DFT results

clean InP(110) slab, reaction AsH3(g) → AsH2* + H* (dissociative adsorption; AsH2 goes to the In atom and H to the P atom) at two top atoms that surface each other across a trough (bare In and bare P), calculated in a cell of 1.47 square nanometers by rev-vdW-DF2//r²SCAN+rVV10 (remark: r2SCAN+rVV10 missed its lab check on barriers) → E(TS) − E(adsorbed reactants) 0.27 eV, saddle-point energy relative to the reactant asymptote -0.26 eV, activation energy of the backward reaction 0.40 eV
C6H6 adsorbed on Si-terminated tetragonal WSi2(112), 1.66 nm² of surface per periodic cell by rev-vdW-DF2 → work function at a coverage of 2.4 per nm² 4.22 eV, mean atoms-in-molecules (Bader) net charge per adsorbate at 2.4 per square nanometre -1.03 e
atomic F adsorbed on bare Co(0001), coverage 1.19 per nm² by r²SCAN+rVV10 → shortest F-Co bond length between adsorbate and surface 2.02 Å
a Si dangling bond (backed by two Si and one O) near the interface of ZrO2/SiO2 on Si(001), 0.6 Å into the Si from interface 1, the upper (001) face of Si against SiO2, Fermi level at the VBM of Si, against H2 molecules by HSE06 (remark: one site in one model; not checked against measurements) → E_form(q = +1) with respect to the H-passivated site 0.85 eV, E_form(q = 0) with respect to the H-passivated site 1.26 eV, E_form(q = -1) with respect to the H-passivated site 2.61 eV
cubic diamond (C), nitrogen substitutional (N(C)), lowest-energy configuration for each charge state by DD-r²SCAN → charge-state transition level (1+/0) referenced to the VBM 3.49 eV, linear pressure coefficient of ε(+1/0) − E_VBM 11 meV/GPa, d(EC − ET)/dp, +1/0 level -6 meV/GPa; vs lab value: C (diamond, Fd-3m): defect level below the conduction band 1.7 eV (for N, deep donor)
amorphous oxide of In and Ga in the atomic ratio 1:1, O atom (bonded to 2 In and 1 Ga; 3.16 Å from the defect) at an O vacancy holding one H (charge +1; as H on metal; the missing O was bonded to 3 In; nearest metals In at 2.0 Å, In at 2.2 Å, In at 2.5 Å, Ga at 3.4 Å and In at 3.4 Å) by r2SCAN (remark: such values missed their lab check; a learned potential made the glass; the sign means little, as η is near 1) → C_Q (e²qQ/h) of ¹⁷O -4.98 MHz, asymmetry ηQ of the quadrupole coupling tensor 0.98
densified glassy SiO2, one H2 molecule, most favorable site in one cell, center to nearest glass atom 3 Å before insertion, shortest contact after insertion 2.84 Å for H–O by rev-vdW-DF2 on r²SCAN+rVV10 geometries (remark: not checked against measurements; the glass is a bond-switching model) → solution energy (relative to the free gas, negative if bound) -0.14 eV
the gas-phase ion-pair formation e⁻ + MoPhCl5 → MoCl5⁻ + Ph⁺ + e⁻ by ωB97M-V//ωB97X-D3(BJ) (remark: not checked against measurements; far from the other functionals) → thermochemical threshold Eth(0 K) 4.31 eV
IrSi in Pnma, H trapped at a vacancy of Si, nearest neighbors of H: 2 Ir by r2SCAN → H LVM energy (lowest of 3 modes, fixed host) 76 meV, H LVM energy (middle of 3 modes, fixed host) 129 meV, highest H vibrational frequency ħω in the rigid-lattice approximation 186 meV
amorphous oxide of Ga and Zn in the atomic ratio 5:1, O atom (bonded to 2 Ga and 1 Zn; 3.24 Å from the defect) at an O vacancy holding one H (charge -1; as H on metal; the missing O was bonded to 3 Ga; nearest metals Ga at 1.3 Å, Ga at 2.0 Å, Ga at 2.4 Å, Ga at 3.0 Å and Ga at 3.5 Å) by r2SCAN (remark: not checked against measurements; a learned potential made the glass; metals trap two of the electrons, and in HSE06 such forms are almost never as stable as charge +1; without the cell's charged background, about 0.2 eV higher per unit of positive charge; with the core hole its sign may differ) → initial-state oxygen 1s core-electron binding energy minus its mean value in the film without defects -0.03 eV, initial-state chemical shift of the O 1s XPS binding energy from the same atom's defect-free value 0.12 eV
dissociative electron ionisation of an isolated CHFBr molecule into CHBr⁺, atomic fluorine and 2 outgoing electrons by B2GP-PLYP-D3(BJ)//ωB97X-D3(BJ) (remark: not checked against measurements) → thermochemical threshold Eth(0 K) 13.70 eV
one Sn atom on substrate-free graphene with a hexagonal six-atom vacancy whose 6 undercoordinated edge atoms are exchanged for O by RPBE on r²SCAN+rVV10 geometries (remark: the same calculation in r2SCAN+rVV10 missed its lab check) → E_sheet + E_free atom − E_sheet+atom at the most stable site -0.12 eV, energy at the global minimum site vs. adatom on the pristine sheet 0.09 eV